Simulation summary

[PBEsol] ordered Zr2Se0.5S0.5 (C2/m): alloy formation enthalpy from the P63/mmc parent compounds Zr2S and Zr2Se = 11.27 meV atom⁻¹